r2SCAN meta-GGA predicts that tetragonal RaAc₂PtO₅ (space group P4/mbm, No. 127) (temperature: 300 K) has a size of cubic forces relative to harmonic forces in per cent for classical thermal motion of 15, a 100 × τ_4ph⁻¹/τ_total⁻¹ for heat-carrying modes of 11 and a percentage contribution of tunneling to thermal conductivity of 13.